Computed values

[HSE] CrAl4 (I4/m): magnetization M = 0.13 Bohr magnetons per atom
[PET-MAD-S 1.6 (machine-learned potential)] wolframite-type magnesium molybdate: softest optical mode frequency at q = 0 (negative if unstable) = 100.8 1/cm
[vdW-DF2] lead metastannate (1 0 0) surface (C2/m, No. 12), 12.6 Å thick film: E_vac − E_CBM = 4.68 eV
[rev-vdW-DF2] C₅MoTa₂Zr₂ (Imm2, No. 44), Se_C center (site 2 of 5), substituted fraction x = 1/15 (remark: doubtful: it includes the strain energy of another functional's geometry): energy of substitution = 1.39 eV
[GGA-PBEsol] corundum-type V2O3 (R-3c), Cl substituting for O, 1 in 24 (remark: doubtful): density of states within about 0.4 eV of the Fermi energy = 0.616 states/eV per atom, spin polarisation near the Fermi level = 24.04 %, cell spin magnetic moment = 14.22 μ_B, maximum site-projected spin moment = 1.126 μ_B
[r²SCAN] GaIn₄Te₅ (0 1 0) surface (Immm, No. 71), 12.3 Å thick film: work function Φ = 4.45 eV
[GGA-PBEsol] iron(II,III) oxide (Amm2, No. 38), Cu_Fe center (site 1 of 2), substituted fraction x = 1/18 (remark: doubtful: the cell isn't fully relaxed): density of states within about 0.4 eV of the Fermi energy = 0.576 states/eV per atom, spin polarisation near the Fermi level = 3.28 %, cell spin magnetic moment = 3.305 μ_B, maximum site-projected spin moment = 3.532 μ_B
[HSE] Ge₂HfO₆Ti (R3m, No. 160), neutral V_Ge center (site 1 of 2), 40-site supercell: calculated widest DOS gap near the Fermi level E_F = 3.195 eV, calculated HOMO-LUMO energy gap ΔE_HL = 0.000 eV